DFT results

Calculations on a neutral Ge vacancy in Ca2Ge [Fm-3m] (48-atom cell, Ge-rich) with r2SCAN+D3(BJ) (remark: doubtful: it includes the strain energy of another functional's geometry) yield a defect formation enthalpy ΔH$_f$ of 3.49 eV.
Calculations on neutral interstitial sulfur in ordered MoS$_{1.5}$Te$_{0.5}$ [P3m1] (24-atom cell, μ$_i$ = μ$_i$(pure element)) with r2SCAN+D3(BJ) yield a defect formation enthalpy ΔH$_f$ of 1.41 eV.